Within rVV10, B2 YIr [Pm-3m] is found to have a lattice constant a of 3.459 Å. In experiments on it, a = 3.4 Å.
D022 NbAl$_3$ [I4/mmm] was studied in DFT-HSE06, where its volume equals 16 Å³ per atom.
Within rev-vdW-DF2, Cl3 V1 [R$\bar{3}$] is found to have a net magnetic moment of 0.5 μB per atom.
Within DFT-HSE06, antifluorite Li2Se [Fm-3m] is found to have a lattice constant a of 5.973 Å. Measurements on Li2Se (Fm-3m) find a = 6.005 Å (antifluorite).